| compound | case | theory | remark | result |
|---|---|---|---|---|
| chlorine impurity at the CSL Σ5 (310)[001] symmetric tilt boundary in fcc iridium | Γ = 1/0.94 atoms/nm² | r2SCAN | this method missed its lab check | segregation energy from a substitutional site in bulk Ir (negative if bound) (most stable site) -2.32 eV |
| chlorine at the coincidence-lattice interface of iridium (111) with the tantalum-terminated (0001) face of WC-type TaN | solute replacing Ir, d = 0.7 Å from the interface plane, solute density 1/1.02 nm⁻², coincidence cell 16:13, twist 13.9°, ε(TaN) = 2.7%, 2.7% | r2SCAN | not checked against measurements; an idealized interface, with no sites tried inside the TaN | segregation energy from a substitutional site in bulk Ir (negative if bound) -0.94 eV |
| P at the coincidence interface between Ir(111) and bcc Ta(110) | substituting on the most open Ir site, one solute atom per 0.77 nm², matched at 6:5 surface cells, rotated by 19.5°, Ta strained by 0.8% and -1.3% | r2SCAN | not checked against measurements; an idealized interface, with no sites tried inside the Ta | segregation energy from a substitutional site in bulk Ir (negative if bound) -0.99 eV |
| O at the coincidence interface of Ir(111) with two sheets of graphene | one solute atom per 0.83 nm², matched at 13:16 surface cells, rotated by 13.9°, graphene strained by -0.5% and -0.5% | RPBE+D4 | not checked against measurements; an idealized interface, with no sites tried inside the graphene | segregation energy from a substitutional site in bulk Ir (negative if bound) (most stable site) -4.34 eV |